DFT results

Crystal & System & Functional & Remark & Result \\
\hline
bare amorphous InGaZnO4 & C atom (in C4H10In; bonded to 3 H and C; one of 2 alike) of reacted InEt3 (split into C4H10In (on O) and C2H5 (on In)), coverage 0.86 per nm² & HSE06 ΔSCF on r²SCAN+rVV10 geometries & not checked against measurements; one small patch, and a learned potential made the glass; other products may be lower & core-level C 1s binding-energy shift (relative to C bonded to 3 H and C in gaseous InEt3) 0.38 eV \\
α-cristobalite SiO2(101) with 2.4 OSiMe3 and 2.4 OH per nm² & C atom (in a molecule with no bond to the surface; bonded to 3 H and C; 3.3 Å above the adsorbate-free surface's top heavy atom) of intact adsorbed acetylacetone (enol), coverage 0.61 per nm² & HSE06 ΔSCF on r²SCAN+rVV10 geometries & not checked against measurements; one of several forms of this termination; at best metastable, as a reacted form is lower & core-level C 1s binding-energy shift (relative to C bonded to 3 H and C in gaseous Hacac, 1.49 Å from its heavy neighbour) -0.12 eV \\
nitrided SiO2 on the polar faces of 4H-SiC & C atom (bonded to 1 O at 1.43 Å and 3 Si at 1.88 to 1.95 Å; bonded to the added O; 0.7 Å into the 4H-SiC from the interface at the C face (000-1) of 4H-SiC) at interstitial O (charge -2; 0.6 Å into the amorphous SiO2 from the interface at the C face (000-1) of 4H-SiC) in a stack & HSE06 ΔSCF & atoms' shifts narrowly missed their lab check; one small model of the interface; a lower structure may be missing & core-level C 1s binding-energy shift (relative to the same atom without the defect) -1.75 eV \\
clean (110) surface of tungsten & C atom (in CH3S; bonded to 3 H and S) of reacted MeSH (split into CH3S (on W) and H (on W)), coverage 0.88 per nm² & RPBE ΔSCF on r²SCAN+rVV10 geometries & not checked against measurements; other products may be lower & core-level C 1s binding-energy shift (relative to C bonded to 3 H and S in gaseous MeSH, after adding the adsorbate-free surface's work function) -2.01 eV \\